Formula  Symmetry  Case  Method  Result  experimental value
Pb3Sn2GeTe6  P-3m1  -  r²SCAN+rVV10  bulk modulus 47 GPa  -
SnCrSeO4  P-1, #2  -  r²SCAN+U+rVV10  energy of formation -1.74 eV per atom  -
Ga2SiTe5  C2, #5  -  r²SCAN+rVV10  volume 32.4 Å³ per atom  -
willemite-II Si3N4  -  compare: structure  RPBE against the same structure relaxed again  energy in RPBE above the lower structure in its try's report 110 meV per atom  -
GaAg3I4  P1, #1  -  r²SCAN+rVV10  energy of formation -0.32 eV per atom  -
CoLiN  Pnma, #62  -  r2SCAN meta-GGA  largest atomic moment 1.39 μB; magnetisation 0.00 T; lead of parallel spins over the best other order -55 meV per magnetic atom  -
H3O2Fe2As4F25  Pmn21, #31  -  r²SCAN+U+rVV10  largest atomic moment 3.77 μB; magnetisation 0.00 T; lead of parallel spins over the best other order -173 meV per magnetic atom  -
monoclinic NbTe2  C2/m, #12  -  r²SCAN+rVV10  density 7.23 g/cm³; energy above competing phases -52 meV/atom; cohesive energy 4.47 eV/atom; states at Fermi level 0.37 per eV per atom  density 7.6 g/cm³